Simulation summary

At the PET-OMAD-S+D3(BJ) (machine-learned potential) level, a (100)-oriented surface of hafnium(IV) oxide (HfO2) in No. 31 (6.8 Å slab) shows a surface energy of 2.16 J/m².